Calculated properties

Compound, System, Method, Remark, "Uncorrected change in energy on oxygen uptake by the stoichiometric interface, with O₂ at 0 K as reference [eV per O added]"
"shorted FeCAP made of (001)-oriented Pca21 Hf₀.₅Zr₀.₅O₂ and (111)-oriented, tantalum-terminated TaN electrodes", "t = 8 cation layers, ordered alloy, B1 TaN strain-matched to the film, abrupt monodomain model, P = 0 for cubic fluorite, 1/2 excess O per outermost cation at the top interface, P pointing from bottom to top", r2SCAN+rVV10, not checked against measurements; an electrode reconstructed; an electrode reconstructed in the reference capacitor; includes any change in the interface's reconstruction, -4.90
wurtzite Al₀.₆₇Sc₀.₃₃N(0001) capacitor with short-circuited Pt(111) electrodes, "8 cation planes thick, ordered alloy with zigzag chains of the rarer cation, fcc Pt strained to fit the film, single domain, with 1/3 O added for each outermost cation at its top interface, polarized toward the top interface", LDA on r2SCAN+rVV10 geometries, not checked against measurements; an interface reacted; includes any change in the interface's reconstruction, -3.47